Calculated properties

Co3Pt2Pd [P4/mmm]
functional: EAM (force field)
lowest q = 0 optical phonon frequency ν_opt (minus sign if imaginary): 67.61 1/cm

tin selenide (SnSe), 2D slab
functional: PET-OMat-S (machine-learned potential)
lowest q = 0 optical phonon frequency ν_opt (minus sign if imaginary): 47.49 1/cm

B1 cesium iodide, biaxially strained by +3% in the (001) plane, cell otherwise fixed
functional: PBEsol
lowest q = 0 optical phonon frequency ν_opt (minus sign if imaginary): 47.00 1/cm

AlB6N7 [#42]
functional: SevenNet-l3i5+D3(BJ) (machine-learned potential)
lowest q = 0 optical phonon frequency ν_opt (minus sign if imaginary): -115.7 1/cm

1T-NbSe2 [P-3m1], -1% biaxial strain in the (0001) plane
functional: GFN1-xTB (tight binding)
lowest q = 0 optical phonon frequency ν_opt (minus sign if imaginary): 107.3 1/cm

magnesite (magnesium carbonate), +1.2% uniaxial deformation along [11-20]
functional: PBE
lowest q = 0 optical phonon frequency ν_opt (minus sign if imaginary): 200.3 1/cm
mean high-frequency relative permittivity: 2.740
isotropically averaged refractive index n(λ → ∞): 1.655
experiment: unstrained MgCO3 (magnesite, R-3c): refractive index = 1.65 (at 589 nm, mean of the principal indices)

Mg3Si2GeSb6 [#157]
functional: MACE-MPA-0 (machine-learned potential)
lowest q = 0 optical phonon frequency ν_opt (minus sign if imaginary): 14.26 1/cm

Ga4TeSeS2 [P3m1]
functional: rVV10
lowest q = 0 optical phonon frequency ν_opt (minus sign if imaginary): 20.33 1/cm

lanthanum lutetium oxide (LaLuO3) [#156], (0001) plane strained biaxially by +1.2%
functional: MACE-MPA-0 (machine-learned potential)
lowest q = 0 optical phonon frequency ν_opt (minus sign if imaginary): 80.66 1/cm

Fe2Pt2PdNi [#8]
functional: EAM (force field)
lowest q = 0 optical phonon frequency ν_opt (minus sign if imaginary): 73.25 1/cm

titanium monosilicide (TiSi) [#65], (010) plane strained biaxially by +1.6%
functional: PBEsol
lowest q = 0 optical phonon frequency ν_opt (minus sign if imaginary): 166.8 1/cm

Co2Cu [I4/mcm]
functional: PET-OMat-S (machine-learned potential)
lowest q = 0 optical phonon frequency ν_opt (minus sign if imaginary): -43.34 1/cm